{"compound": "Pt₂CuZn", "space_group": "Cmmm", "method": "r2SCAN", "V/N [Å3/atom]": 13.8}
{"compound": "Hf4N3", "space_group": "I4/mmm", "method": "r2SCAN", "bulk resistivity at room temperature [μΩ-cm]": 45.2}
{"compound": "AuAl", "space_group": "Pm3̄m", "system": "lattice parameters set to PdAl values", "method": "LDA", "average DOS within approximately ±0.2 eV of the Fermi level [states/eV per atom]": 0.279, "mean Fermi speed [10⁵ m/s]": 10.82}
{"compound": "NbTi₂CN₂", "space_group": "Amm2", "method": "r2SCAN", "average DOS within approximately ±0.2 eV of the Fermi level [states/eV per atom]": 0.633, "Drude plasma energy ħω_p averaged over directions [eV]": 3.086, "directionally averaged resistivity–mean free path product [10⁻¹⁶ Ω m²]": 13.45}
{"compound": "scheelite-type ZrGeO₄", "system": "under biaxial strain of +1.5% in the (001) plane", "method": "PBEsol", "lowest ω_opt(Γ) (< 0 if imaginary) [cm^-1]": 160.3}
{"compound": "NbPt2", "space_group": "Immm", "system": "-0.8% biaxial strain in the (001) plane", "method": "HSE06", "remark": "without LO-TO splitting", "top zone-centre optical mode [cm^-1]": 207}
{"compound": "BaPt₂Zn₂", "space_group": "I4/mmm", "method": "PBEsol", "lowest ω_opt(Γ) (< 0 if imaginary) [cm^-1]": 60.37}
{"compound": "Cs2Nb2TeSSe4", "space_group": "P1", "method": "rev-vdW-DF2", "average DOS within approximately ±0.2 eV of the Fermi level [states/eV per atom]": 0.373}
{"compound": "Sr3Cu2O5", "space_group": "Immm", "method": "vdW-DF2", "enthalpy of formation [eV atom⁻¹]": -2.42}
{"compound": "Pb2SnF8", "space_group": "C2/m", "method": "MS-B86bl", "reciprocal of the direction-averaged inverse hole effective mass [m_e]": 1.889}
{"compound": "IrRhZnGa", "space_group": "F-43m", "method": "vdW-DF2", "average DOS within approximately ±0.2 eV of the Fermi level [states/eV per atom]": 0.303, "mean Fermi speed [10⁵ m/s]": 7.686}
{"compound": "Cd₃HgS₃Se", "space_group": "R3m", "method": "LDA", "K0 [GPa]": 62}